[r2SCAN] a-InGaZnO₄, O atom (of a hydroxyl; neighbours Ga at 1.87 Å (which has 5 O), In at 2.09 Å (6 O); H at 0.995 Å; 1.0 Å from the defect) at an O vacancy holding two H (charge +2; as one H on metal and a hydroxyl; the missing O was bonded to 2 In, 1 Ga and 1 Zn; nearest metals In at 2.0 Å, Zn at 2.1 Å, Ga at 2.3 Å, In at 2.8 Å and Zn at 3.2 Å) (remark: not checked against measurements; a learned potential made the glass; without the cell's charged background, about 0.2 eV higher per unit of positive charge; with the core hole its sign may differ): initial-state contribution to the O 1s binding energy shift from the average over O atoms in the defect-free film = 0.89 eV, defect-induced initial-state shift in the O 1s binding energy of the same atom = 1.47 eV
[r²SCAN with a full core hole] amorphous phase of In-Ga-Zn-O with 1:3:6 cation stoichiometry, O atom (neighbours Zn at 1.88 Å (which has 4 O), Zn at 2.00 Å (5 O), Zn at 2.05 Å (4 O), In at 2.16 Å (6 O)), defect-free, quenched sample 4, rearranged to a lower-energy structure, broadened by 1 eV, energy axis aligned to the experimental ZnO peak (remark: such values missed their lab check; a learned potential made the glass): photon energy at which the O K-edge absorption cross section first reaches 0.25 Mb = 532.07 eV, intensity-weighted mean energy of the O K-edge absorption (528–548 eV) = 538.70 eV, energy of the 1st of 4 peaks in the oxygen K-edge X-ray absorption spectrum = 534.3 eV, energy of the 2nd of 4 maxima in the oxygen K-edge X-ray absorption spectrum = 536.6 eV, E_peak (O K-edge absorption, peak 3 of 4) = 540.9 eV, X-ray absorption peak energy Ep (O K edge, 4th of 4 peaks) = 545.6 eV
[r²SCAN+rVV10//rev-vdW-DF2] solid C4H11ClGe (SMILES [CH3][Ge]([CH3])([CH3])[CH2]Cl), molecular crystal, space group Pna21, 4 formula units per primitive cell, hypothetical packing copied from the Si analogue (remark: the same calculation in rev-vdW-DF2 missed its lab check on differences between like compounds): energy of sublimation in the static-lattice approximation = 60.1 kJ mol⁻¹, ΔH_subl at T = 298 K = 55.0 kJ mol⁻¹
[ωB97M-V/SMD//B3LYP-D4] aqueous cleavage of the P-O bond of [PH(O)2-OPH(O)2]²⁻ by water, model with 3 extra explicit waters, reacting associatively in pure water (remark: this method missed its lab check; continuum solvation is poor at so high a charge): electronic energy change on forming the reactant complex from the isolated reactants = -55.5 kJ mol⁻¹, E_elec rel. to isolated reactants (TS1, P-O formation, 2 × H transfer) = 82.6 kJ mol⁻¹, E_elec rel. to isolated reactants (INT, adduct) = 42.7 kJ mol⁻¹, Eel(TS2, P–O cleavage) − Eel(separated reactants) = 49.7 kJ mol⁻¹, electronic energy of the product complex relative to the isolated reactants = -82.2 kJ mol⁻¹